WSi2C3 in P3m1, #156 was studied in DFT-HSE06 (remark: doubtful: it includes the strain energy of another functional's geometry), where its formation energy equals 0.2 eV per atom.